DFT results

With r²SCAN+rVV10, we obtain for Ti2Ga in P63/mmc a magnetic moment per atom of 0.24 Bohr magnetons per atom.

Calculations on brownmillerite Ca2Fe2O5 with DFT (LDA) (remark: in its own antiferromagnetic order) yield a magnetic moment per atom of 0.00 Bohr magnetons per atom.